DFT results

Within SevenNet-l3i5 (machine-learned potential), ZnLiCu2La4Si4 [#44] is found to have a B0 of 77 GPa.
Within DFT-r2SCAN, PdZrSi [#62] is found to have a B0 of 172 GPa.